DFT results

Within PBE, ordered Hf0.25Zr0.25Ti0.5O2 [C222] (remark: doubtful) is found to have a harmonic mean of the directional hole effective masses of 2.618 m0.
Within LDA, BiSc2AlO6 [R3] (on the lattice of BiFe2AlO6) is found to have a harmonic mean of the directional hole effective masses of 3.579 m0.
laffittite (AgHgAsS3) (-4.5% biaxial strain in the (001) plane) was studied in r2SCAN, where its harmonic mean of the directional hole effective masses equals 1.065 m0, its E_strained − E_unstrained equals 20.31 meV per atom and its average of the two in-plane principal stresses (tension taken as positive) equals -3.076 GPa.
Within GLLB-SC, tetragonal calcium titanium trioxide perovskite (remark: doubtful) is found to have a harmonic mean of the directional hole effective masses of 2.120 m0.
Within PBEsol, InScY4N6 [P-6m2] is found to have a harmonic mean of the directional hole effective masses of 0.249 m0.
Within PBE, Li3PS2Se2 [P21] is found to have a harmonic mean of the directional hole effective masses of 0.937 m0, a relative energy E_rel (reference: Fmm2 ordering) of -5.400 meV per atom, a G_Hill of 9.58 GPa, a Hill-averaged Young's modulus of 25.34 GPa, a maximum zone-centre vibrational frequency of the computational cell of 540.3 1/cm and a Poisson's ratio (Voigt–Reuss–Hill average) of 0.323.
Within PBEsol, LaLuAl2O6 [I-42m] (+2.4% biaxial strain in the (100) plane, other dimensions held) is found to have a harmonic mean of the directional hole effective masses of 0.953 m0 and an average of the two in-plane principal stresses (tension taken as positive) of 11.04 GPa.
Within PBE, ordered ZnSn0.5Si0.5O3 [R3] is found to have a harmonic mean of the directional hole effective masses of 2.165 m0.
Within PBE, rock-salt LiCl [Fm-3m] (+4.5% biaxial strain in the (110) plane) (remark: doubtful) is found to have a harmonic mean of the directional hole effective masses of 1.147 m0.
Within PBEsol, yttrium monoaluminate [Imma] is found to have a harmonic mean of the directional hole effective masses of 0.972 m0, a G_Hill of 104.2 GPa, a Hill-averaged Young's modulus of 266.4 GPa and an energy relative to the R-3c phase of -2.19 meV per atom.
Li6S2HI [C2] (-3% biaxial strain in the (001) plane) was studied in PBEsol+D3, where its harmonic mean of the directional hole effective masses equals 1.116 m0, its E_strained − E_unstrained equals 5.360 meV per atom and its average of the two in-plane principal stresses (tension taken as positive) equals -1.659 GPa.
LaYO3 [P3m1] was studied in PBE, where its harmonic mean of the directional hole effective masses equals 1.108 m0.
KInP2S7 [C2] (-2.25% biaxial strain in the (001) plane) was studied in PBEsol, where its harmonic mean of the directional hole effective masses equals 0.751 m0, its E_strained − E_unstrained equals 3.450 meV per atom and its average of the two in-plane principal stresses (tension taken as positive) equals -1.316 GPa.
Within PBE, ZnSeO4 [P2/c] (remark: doubtful) is found to have a harmonic mean of the directional hole effective masses of 1.376 m0.
Within GLLB-SC, a 2D sheet of ordered Hf0.5Zr0.5S2 is found to have a harmonic mean of the directional hole effective masses of 0.301 m0.
Mg2CdZn3O6 [Cm] was studied in r2SCAN+D3(BJ) (remark: doubtful), where its harmonic mean of the directional hole effective masses equals 0.911 m0.
Within rev-vdW-DF2, ordered In0.5Ga0.5N [R-3m] (remark: doubtful: the gap is so narrow that the bands may be inverted) is found to have a harmonic mean of the directional hole effective masses of 0.604 m0.
ordered YAl0.5In0.5N2 [I-4m2] was studied in AM05, where its harmonic mean of the directional hole effective masses equals 0.830 m0.
Within WC+SOC, rock-salt AgCl [Fm-3m] (+2.4% biaxial strain in the (111) plane, other dimensions held) (remark: doubtful) is found to have a harmonic mean of the directional hole effective masses of 0.732 m0.
Ga4SiO8 [C2/m] (at 1.5 GPa) was studied in r2SCAN (remark: doubtful), where its harmonic mean of the directional hole effective masses equals 4.377 m0.
Within LAK, ordered ScGa0.5Al0.5O3 [Cm] (remark: doubtful) is found to have a harmonic mean of the directional hole effective masses of 6.223 m0.
Within PBE+D3(BJ), orthorhombic plumbous oxide (+4.5% shear strain between [001] and [100]) (remark: doubtful) is found to have a harmonic mean of the directional hole effective masses of 2.389 m0.
ordered Si0.25Ge0.75O2 [C2] (-0.8% biaxial strain in the (010) plane) was studied in PBE, where its harmonic mean of the directional hole effective masses equals 2.891 m0, its E_strained − E_unstrained equals 0.419 meV per atom and its average of the two in-plane principal stresses (tension taken as positive) equals -0.372 GPa.
Within PBE, ordered Hf0.25Zr0.5Ti0.25O2 [Pm] (+1.2% uniaxial strain along [100]) is found to have a harmonic mean of the directional hole effective masses of 2.927 m0, an E_strained − E_unstrained of 0.526 meV per atom and a uniaxial stress (tension positive) of 0.715 GPa.
Within PBE, ordered W0.5Mo0.5O3 [Amm2] (at 3 GPa) (remark: doubtful) is found to have a harmonic mean of the directional hole effective masses of 1.776 m0.
Within PBEsol, matlockite (PbFCl) (at 4 GPa) is found to have a harmonic mean of the directional hole effective masses of 0.847 m0.
Zn4Te3S [Cm] (+1% uniaxial strain along [010]) was studied in PBEsol, where its harmonic mean of the directional hole effective masses equals 0.239 m0, its E_strained − E_unstrained equals 0.486 meV per atom and its uniaxial stress (tension positive) equals 0.666 GPa.
NaScHf2O6 [I-42m] was studied in optB86b-vdW, where its harmonic mean of the directional hole effective masses equals 1.256 m0.
AlB3N3P [Pmm2] (at 3 GPa) was studied in PBE+D3(BJ) (remark: doubtful), where its harmonic mean of the directional hole effective masses equals 0.456 m0.
Within PBEsol, dilead trioxide [Cmcm] (-1% uniaxial strain along [100]) is found to have a harmonic mean of the directional hole effective masses of 1.267 m0, an E_strained − E_unstrained of 1.032 meV per atom and a uniaxial stress (tension positive) of -1.983 GPa.
Within GLLB-SC, ScYAl2O6 [P-3m1] is found to have a harmonic mean of the directional hole effective masses of 1.473 m0.
LaSi2NbO8 [I-4m2] (on the lattice of YSi2NbO8) was studied in TASK (remark: doubtful), where its harmonic mean of the directional hole effective masses equals 1.045 m0.